Computed values

Q: What does HSE give for a (10-10)-oriented surface of CuIn3La3Rh2 in P-62m, No. 189 (d_slab = 19.5 Å)?
A: The DOS within ~0.2 eV of E_F is 0.481 states/eV per atom.

Task: estimate the GGA-PBEsol result for antimony substituting for selenium in a sheet of Nb2S4Se2W (1-in-8 replacement).
Answer: DOS within ~0.4 eV of E_F 0.524 states/eV per atom